Computed values

thermal ALD of CuAl2 on Al-terminated θ-CuAl2(001) from Cu(hfac)(vtms), then Al(CH3)2Cl, then H2 (doses: 10 Pa for 2 s then 100 Pa for 10 s then 100 Pa for 10 s, with 5 s purges, hfac: hexafluoroacetylacetonate, vtms: vinyltrimethylsilane, SiC5H12) was studied in a mean-field microkinetic model on rev-vdW-DF2 (worse than guessing on published processes) (remark: this model missed its lab check; the model has no sink for the precursor's carbon, so any that stays limits growth; saturation is unsure, as dense layers rebuild the surface; no growth of CuAl2, with solid C favoured; that may be false, as this functional puts deposition too far uphill), where its net Al GPC at 100 °C equals -0.0055 atoms/nm².
thermal ALD of CuAl on Al/Cu-terminated η2-CuAl(001) (axes b < c < a) from Cu(dmap)2, then Al(CH3)3 (doses: 10 Pa for 2 s then 100 Pa for 10 s, with 5 s purges, dmap: 1-dimethylamino-2-propoxide) was studied in a mean-field microkinetic model on RPBE//rev-vdW-DF2 (worse than guessing on published processes) (remark: this model missed its lab check; growth from the precursor alone may be false; the precursor already loosens a ligand as it lands; the model has no sink for the precursor's carbon, so any that stays limits growth; saturation is unsure, as dense layers rebuild the surface; no growth of CuAl; that may be false, as this functional puts deposition too far uphill), where its net Al GPC at 100 °C equals 0.00 atoms/nm² and its net Cu GPC at 100 °C equals 0.00 atoms/nm².
Within a mean-field microkinetic model on optB88-vdW//rev-vdW-DF2 (worse than guessing on published processes), plasma-free ALD of CoAl on Al/Co-terminated CoAl(110) using bis(cyclopentadienyl)cobalt followed by Al(CH3)3 and then H2 (doses: 10 Pa for 2 s then 100 Pa for 10 s then 100 Pa for 10 s, with 5 s purges) (remark: this model missed its lab check; the model has no sink for the precursor's carbon, so any that stays limits growth; no growth of CoAl; that may be false, as this functional puts deposition too far uphill) is found to have a net Al GPC at 100 °C of 0.00 atoms/nm² and a net Co GPC at 100 °C of 0.00 atoms/nm².
Within a mean-field microkinetic model on rev-vdW-DF2 (worse than guessing on published processes), thermal ALD of RuAl on Al/Ru-terminated RuAl(110) from Ru(C6H6)(chd), then Al(CH3)3 (doses: 10 Pa for 2 s then 100 Pa for 10 s, with 5 s purges, chd: 1,3-cyclohexadiene) (remark: this model missed its lab check; the model has no sink for the precursor's carbon, so any that stays limits growth; no growth of RuAl, with solid C favoured; that may be false, as this functional puts deposition too far uphill) is found to have a net Al GPC at 400 °C of 0.00 atoms/nm² and a net Ru GPC at 400 °C of 0.00 atoms/nm².
Within a mean-field microkinetic model on rev-vdW-DF2 (worse than guessing on published processes), thermal ALD of Ni2Al3 on Al-terminated Ni2Al3(10-11) from Ni(CH2CHCH2)Cp, then AlH3(N(CH3)3) (doses: 10 Pa for 2 s then 100 Pa for 10 s, with 5 s purges) (remark: this model missed its lab check; growth from the precursor alone may be false; the model has no sink for the precursor's carbon, so any that stays limits growth; some by-products' volatility is assumed; the cycles deposit an excess of the co-reactant's metal, with solid C favoured; the co-reactant alone keeps depositing its own metal) is found to have a net Al GPC at 100 °C of 6700 atoms/nm², a net Ni GPC at 100 °C of 0.00 atoms/nm², a net Al GPC at 200 °C of 1.5e+06 atoms/nm² and a net Ni GPC at 200 °C of 0.00 atoms/nm².
thermal ALD of NiAl on Al-terminated NiAl(100) from Ni(EtCp)2, then Al(CH3)3, then H2 (doses: 10 Pa for 2 s then 100 Pa for 10 s then 100 Pa for 10 s, with 5 s purges) was studied in a mean-field microkinetic model on r²SCAN+rVV10//rev-vdW-DF2 (worse than guessing on published processes) (remark: this model missed its lab check; the model has no sink for the precursor's carbon, so any that stays limits growth; no growth of NiAl, with solid C favoured; that may be false, as this functional puts deposition too far uphill), where its net Al GPC at 200 °C equals 0.031 atoms/nm² and its net Ni GPC at 200 °C equals 0.020 atoms/nm².